Calculated properties

[PET-OMat-S (machine-learned potential)] Ru3Zn [No. 139]: Voigt–Reuss–Hill shear modulus = 63.72 GPa, E_Hill = 175.2 GPa, single-crystal elastic constant C11 = 277.6 GPa, single-crystal elastic constant C12 = 230.1 GPa, single-crystal elastic constant C13 = 189.6 GPa, single-crystal elastic constant C33 = 324.8 GPa